- Si(111), with one OH on each top Si atom, reaction O-H* + SiH3(NiPr2) → O-SiH3* + HNiPr2 (first ligand exchange), 1.15 nm² cell: HSE06-D3(BJ)//r2SCAN+rVV10 with a ωB97M-V cluster correction (remark: r2SCAN+rVV10 missed its lab check on barriers) activation energy from the adsorbed state 0.39 eV, saddle-point energy relative to the reactant asymptote -0.19 eV, transition-state energy relative to the adsorbed products 0.95 eV, overall barrier height including desorption, max(E_j − E_i) over all states i and later states j 0.39 eV
- monoclinic gallium(III) oxide, F_O-Ti_Ga, charge +1, spin 1/2, on the O site with 3 Ga at a mean 1.91 Å and the Ga site with 6 O at a mean 2.00 Å, about C1 symmetry, nucleus: Ga with 4 O at 1.83 to 1.88 Å, 3.45 Å from the atom with the most spin: DD-PBE0 on HSE06 geometries ⁶⁹Ga quadrupole coupling constant 18.8 MHz, Voronoi spin population of the atom 0.002 electrons
- SiI3CH3* on Si/Ti-terminated Ti5Si3(0001): optB88-vdW//rev-vdW-DF2 (remark: the same calculation in rev-vdW-DF2 missed its lab check; the program warned about an electronic state; some starts fell apart, so it may be short-lived) adsorption energy, with more negative values meaning stronger binding -1.84 eV, formation energy relative to CH4(g), SiH4(g), HI(g) and H2(g) -3.85 eV
- carbon [Fd-3m], W_C, charge +1, spin 1/2, about D2d symmetry, nucleus: C with 4 C at 1.53 to 1.55 Å, 4.38 Å from the atom with the most spin, mean of 8 alike: PBEsol on HSE06 geometries isotropic ¹³C hyperfine coupling constant 1.68 MHz, anisotropic ¹³C HFC A_aniso (A∥ = A_iso + 2A_aniso) 0.24 MHz, Voronoi spin population of the atom 0.001 electrons
- the reaction N2O* → NO* + N* on Mo(110) precovered with 2.3 (Cp) per nm², 1.75 nm² cell: RPBE//rev-vdW-DF2 activation energy of the reverse reaction from the separately adsorbed products 2.21 eV, transition-state level on the energy profile, with the gas-phase reactant as zero -1.50 eV
- the reactant complex of the gas-phase ligand exchange Sc(Me-amd)Cp2 + AlCl3 → Sc(Me-amd)CpCl + AlCpCl2, singlet; Me-amd: N,N'-dimethylacetamidinate: ωB97X-D3(BJ) ΔS(298 K, 1 bar) relative to separated reactants -223.2 J/(mol K), d(N–Al) of the additional bond between the reactants 1.86 Å, Mayer bond order of the extra nitrogen–aluminum bond connecting the two reactant fragments 0.85, total Hirshfeld charge of the reactant 1 fragment 0.19 e
- bare ZrN(100), ordered monolayer of the thiol C12H26S (R-SH → RS* + ½ H2, R = dodecyl), 3.18 molecules per nm², 1 per cell: rev-vdW-DF2 (remark: this kind of calculation missed its lab check; such changes were mostly too negative) work function shift relative to the uncoated surface 0.81 eV
- 3C-SiC [F-43m], Cr on Si's site, charge +1, 1 unpaired electron, no free-carrier scattering, 1e20 defects/cm³: r2SCAN + T-matrix and Boltzmann transport (remark: this method missed its lab check on dopants that give free carriers; the defect's scattering is probably a little low; leaves out scattering by the defect's spin or reorientation) mean phonon relaxation rate due to defect scattering at 2 THz 0.13 ns⁻¹, mean phonon relaxation rate due to defect scattering at 3 THz 0.75 ns⁻¹, mean phonon relaxation rate due to defect scattering at 4 THz 3.0 ns⁻¹, mean phonon relaxation rate due to defect scattering at 6 THz 63 ns⁻¹, mean phonon relaxation rate due to defect scattering at 8 THz 130 ns⁻¹, mean phonon relaxation rate due to defect scattering at 12 THz 74 ns⁻¹
- α-cristobalite SiO2(101) with a single-silanol density of 4.9 nm⁻², reaction O-Zr(C5H5)(NMe2)(OH)* + H2O → O-Zr(C5H5)(OH)2* + HNMe2 (co-reactant's ligand exchange; following O-H* + ZrCp(NMe2)3 → O-Zr(C5H5)(NMe2)2* + HNMe2 and then O-Zr(C5H5)(NMe2)2* + H2O → O-Zr(C5H5)(NMe2)(OH)* + HNMe2; the grafted Zr is bonded to one O of the surface), 1.63 nm² cell: HSE06-D3(BJ)//r2SCAN+rVV10 (remark: r2SCAN+rVV10 missed its lab check on barriers) activation energy from the adsorbed state 0.41 eV, saddle-point energy relative to the reactant asymptote -0.31 eV, transition-state energy relative to the adsorbed products 0.94 eV, overall barrier height including desorption, max(E_j − E_i) over all states i and later states j 0.74 eV
- non-crystalline In-Zn oxide of metal composition In:Zn = 1:2, O atom (bonded to 1 In and 3 Zn; 3.77 Å from the defect) at an O vacancy holding one H (charge -1; as H on metal; the missing O was bonded to 2 In and 2 Zn; nearest metals Zn at 1.9 Å, In at 1.9 Å, Zn at 2.4 Å, In at 2.6 Å and Zn at 3.0 Å): r2SCAN (remark: not checked against measurements; a learned potential made the glass; it may ionize in a larger cell; metals trap two of the electrons, and in HSE06 such forms are almost never as stable as charge +1; without the cell's charged background, about 0.2 eV higher per unit of positive charge; with the core hole its sign may differ) O 1s binding energy shift in the initial-state approximation, relative to the O mean in the pristine film -0.24 eV, initial-state O 1s core-level binding energy shift relative to the same atom in the defect-free structure -0.25 eV
- gas-phase formation of IrF4I2 and HF from IrF5I and HI by protonolysis: r2SCAN-D4//ωB97X-D3(BJ) (remark: the same calculation in ωB97M-V missed its lab check on activation energies; strong spin-orbit coupling is left out) H(TS) − H(separated reactants) at 298 K, quartet path, step 2 of 2 -6.4 kJ/mol
- vapor-phase conversion of SiHCl3 and SnCl4 into SiCl4 and SnHCl3 by exchange of ligands: transition-state theory with Eckart tunneling on PBE0-D3(BJ)//ωB97X-D3(BJ) (remark: not checked against measurements) log10(k_∞/cm³ molecule⁻¹ s⁻¹) at 100 °C -33.8, log10(k_∞/cm³ molecule⁻¹ s⁻¹) at 200 °C -29.8, log10(k_∞/cm³ molecule⁻¹ s⁻¹) at 300 °C -27.3, log10(k_∞/cm³ molecule⁻¹ s⁻¹) at 400 °C -25.4
- gaseous AsO2(OH), name: hydroxodioxoarsenic: binary-encounter-Bethe (BEB) theory on G0W0 levels//ωB97X-D3(BJ) (remark: this method missed its lab check) total electron-impact ionization cross section at the peak 7.91 Å²
- hexagonal La2O3 [P-3m1], Ni on La's site, net spin 3 μB at charge 0 and 2 μB at charge -1: HISS (remark: the host also self-traps holes; such values missed their lab check) vertical PL energy, valence band hole captured by the defect at q = -1 0.43 eV, optical ionization energy (vertical) for hole detrapping from charge 0 3.35 eV
- Ti-doped monoclinic ZrO2 (P21/c) with 12.5% of cation sites substituted, clamped to the polar phase's (001) plane at -2% biaxial strain, in its own lowest orientation, one quasi-random Zr28Ti4O64 cell: r2SCAN+rVV10 mean Bader charge on Zr atoms 2.67 e
- anatase-phase TiO2 (space group I41/amd) with 3.12% of the O atoms replaced by H (1.8×10²¹ cm⁻³), periodic array of neutral dopants, at the undoped r2SCAN lattice, site symmetry mm2: r2SCAN (remark: not checked against measurements) mean NN distance d_NN of H 2.023 Å, minimum nearest-neighbor bond length d_min of H 1.986 Å, longest H nearest-neighbor bond length 2.098 Å, deviation of the hydrogen position from the ideal site 0.01 Å, average distance from the original host atom to its nearest neighbors before substitution 1.951 Å
- tetragonal (P42/nmc) HfO2 with La on 6.25% of the cation sites and compensating vacancies on 1.56% of the O sites, clamped to the polar phase's (111) plane at +3% biaxial strain, in its own lowest orientation, one quasi-random Hf30La2O63 cell: r2SCAN+rVV10 (remark: the tetragonal cell is distorted, and is tetragonal only on average) unit-cell volume per cation site 34.59 Å^3, mean in-plane stress (tensile positive) 2.6 GPa
- ZB gallium(III) arsenide, O_As-Si_Ga, charge -1, spin 1/2, about Cs symmetry, nucleus: Ga with 4 As at 2.46 to 2.48 Å, 4.48 Å from the atom with the most spin, mean of 2 alike: PBEsol on HSE06 geometries (remark: this charge is never the stable one; not a gapped ground state in this method; the isotropic part lacks core polarization) ⁶⁹Ga isotropic hyperfine coupling 124 MHz, anisotropic part (A∥ − a_iso)/2 of the ⁶⁹Ga hyperfine interaction 3.74 MHz
- polar orthorhombic (Pca21) ZrO2 with Er on 6.25% of the cation sites and compensating vacancies on 1.56% of the O sites, clamped to the polar phase's (001) plane at -2% biaxial strain, in its own lowest orientation, one quasi-random Zr30Er2O63 cell: r2SCAN (remark: not checked against measurements) pseudocubic lattice parameter, shortest axis 4.985 Å, intermediate pseudocubic lattice parameter 5.189 Å, longest edge of the pseudocubic cell 5.318 Å
- non-crystalline Ga-Zn oxide of metal composition Ga:Zn = 1:1, Ga atom (bonded to 4 O at 1.84 to 1.86 Å), defect-free, quenched sample 6: r2SCAN with semicore states (remark: such values missed their lab check; a learned potential made the glass) C_Q (e²qQ/h) of ⁷¹Ga 14.0 MHz
- bare θ-TaN(0001), ending in Ta, surface Ta atom (bonded to H and 3 N, and to O of the adsorbate; level with the adsorbate-free surface's top heavy atom) beside reacted hexafluoroacetylacetone (enol) (split into C5HF6O2 (on Ta) and H (on Ta)), coverage 1.12 per nm²: r2SCAN ΔSCF on r2SCAN+rVV10 geometries (remark: its lab check passed, but had no case like this; the surface is metastable, as it has a lower form; other products may be lower) Ta 4f7/2 CLS relative to the substrate component -0.39 eV, Ta 4f7/2 initial-state shift vs. the substrate line 0.04 eV, Ta 4f7/2 core-level shift from the substrate line (final-state part only) -0.43 eV
- first transition state in the aqueous cleavage of the Ge-Ge bond of Ge(GeH3)(OH)F-GeH3 (a cluster model of germanium) by OH⁻, 3 further explicit waters, etchant at 1 mol/L, associative path; at this point: Ge-O forms and H transfer: B3LYP-D4/C-PCM interatomic distance r(Ge-Ge) for the bond to the departing group 2.442 Å, absolute value of the imaginary frequency 619 1/cm, length of the forming Ge–O bond 2.312 Å, ∠(incoming group···central atom–leaving group) 87 °
- GaN(10-10) with NH2 and H coadsorbed one per site on all first-layer Ga and N atoms respectively, band of the N-H stretch of hydrogen-bonded NH2 bonded to Ga (one mode per cell) at the reacting site after the step N-H* + SiMe3(NMe2) → N-SiMe3* + HNMe2, 1.0 nm² cell: PBEsol (remark: not checked against measurements; another conformer than in r2SCAN+rVV10; the product may have lower forms; rough, from few k-points) absolute IR intensity A per cell (E ∥ surface, both directions summed) 390 km/mol
- bare, unpassivated (-111) surface of the monoclinic polymorph of ZrO2, O atom (bonded to C; one of 3 alike) of intact adsorbed dicobalt hexacarbonyl tert-butylacetylene, coverage 0.75 per nm²: HSE06 ΔSCF on r2SCAN+rVV10 geometries (remark: not checked against measurements; at best metastable, as a reacted form is lower; less sure, as electrons probably drifted into a level that the hole pulls down) core-level O 1s binding-energy shift (relative to O bonded to C in gaseous CCTBA) -1.34 eV